Computed values

Within BEEF-vdW, an isolated sheet of Sn₅S₂Se₈ [C2/m] (2 layers) is found to have a calculated smallest direct gap of 0.912 eV.
An isolated sheet of NiO₂ [P6₃mc] (4 layers) was studied in rev-vdW-DF2, where its calculated smallest direct gap equals 1.350 eV.
CaZnP [C2/m] was studied in DFT-HSE06, where its calculated smallest direct gap equals 1.349 eV.
Li₂SrSe₂ [P-3m1] was studied in HSE12s, where its calculated smallest direct gap equals 4.185 eV.
Within HSEsol, the (0 1 0) surface of Cu₂CdGeSSe₃ [Cm] (12.0 Å film) is found to have a calculated smallest direct gap of 1.584 eV.
Within HSE12, PdGeS₃ [Cmc2₁] is found to have a calculated smallest direct gap of 2.536 eV.
Within DFT-HSE06, the (10-10) surface of CsCaI3 [R-3c] (5.0 Å film) is found to have a calculated smallest direct gap of 5.033 eV.
Within sX-LDA, MoSeTe [P6₃mc] is found to have a calculated smallest direct gap of 1.414 eV.
Within HISS, the (100) surface of In4AlPSb4 [Imm2] (8.9 Å film) is found to have a calculated smallest direct gap of 1.598 eV.
Within DFT-r2SCAN, the (1 0 0) surface of Na₂CN₂ [C2/m] (14.2 Å film) is found to have a calculated smallest direct gap of 3.223 eV.
The (1 0 0) surface of KNa₂P [Pmmn] (19.6 Å film) was studied in DFT-HSE06, where its calculated smallest direct gap equals 0.793 eV.
The (1 0 0) surface of Zn₆S₅Se [C2] (17.2 Å film) was studied in DFT-HSE06, where its calculated smallest direct gap equals 3.213 eV.
Within DFT-HSE06, Pb₅S₂SeTe₂ [C2/m] is found to have a calculated smallest direct gap of 0.953 eV.
A sheet of MgI2 [P3m1] (1 layer) was studied in HSE06+D3, where its calculated smallest direct gap equals 5.077 eV and its hole mass (harmonic mean over directions) equals 0.599 m_e.
CdSbO₂Cl [P2₁/m] was studied in DFT (LDA), where its calculated smallest direct gap equals 2.537 eV.
Within r²SCAN+SOC, LiLuTe₂ [R-3m] is found to have a calculated smallest direct gap of 2.310 eV.
The (0 0 1) surface of CsZnBr₃ [C2/m] (17.4 Å film) was studied in DFT (LDA), where its calculated smallest direct gap equals 3.746 eV.
Within HISS+SOC, a (010) thin film of LaPTe (about 8 Å thick (on the ordered crystal's own axes), with Se for the outermost Te) is found to have a calculated smallest direct gap of 0.419 eV.
The (11-20) surface of KTlO2 [R-3m] (3.4 Å film) was studied in HISS, where its calculated smallest direct gap equals 3.825 eV.
Within DFT-HSE06, the (1 0 0) surface of In₃P₂As [C2] (18.9 Å film) is found to have a calculated smallest direct gap of 1.412 eV.
Hg3Zn2Te5 [I-4m2] was studied in HISS, where its calculated smallest direct gap equals 0.961 eV and its hole mass (harmonic mean over directions) equals 0.146 m_e.
Within TM, the (0 0 1) surface of CaZnO₂ [Pnma] (5.3 Å film) is found to have a calculated smallest direct gap of 2.506 eV.
BaCu₂Sb₂Se₆ [P-1] was studied in HISS, where its calculated smallest direct gap equals 1.663 eV.
The (1 1 0) surface of Rb₂KRhF₆ [Fm-3m] (6.3 Å film) was studied in DFT-HSE06, where its calculated smallest direct gap equals 4.444 eV.
Within DFT-HSE06, a sheet of MgGeF4 [P1] (2 layers) is found to have a calculated smallest direct gap of 5.863 eV.
Within DFT-r2SCAN, the (1 1 0) surface of SnGe₃ [I-42d] (4.2 Å film, hydrogen-capped) is found to have a calculated smallest direct gap of 2.243 eV.
The (0 0 1) surface of BaTiO₃ [C2/c] (11.9 Å film) was studied in HISS+SOC, where its calculated smallest direct gap equals 6.039 eV. As measured, bulk BaTiO3 (tetragonal, P4mm) has a smallest direct gap of 3.13 eV (single crystal, 298 K, from k^2 extrapolation, optical absorption edge).
Within DFT-HSE06, the (1 0 0) surface of Sc₂Se₂Te [Immm] (3.9 Å film) is found to have a calculated smallest direct gap of 2.182 eV.
Within DFT-HSE06, Li₂CaGe [Fm-3m] is found to have a calculated smallest direct gap of 0.405 eV.
Within HISS, the (110) surface of Pb3Sn3SeTe5 [P2/m] (11.6 Å film) is found to have a calculated smallest direct gap of 0.689 eV.
The (11-20) surface of KLaS2 [R-3m] (12.7 Å film) was studied in DFT-HSE06, where its calculated smallest direct gap equals 3.264 eV.
Within HSE06+D3, Mg2Ga2S2Se3 [P-3m1] is found to have a calculated smallest direct gap of 1.670 eV and a hole mass (harmonic mean over directions) of 0.535 m_e.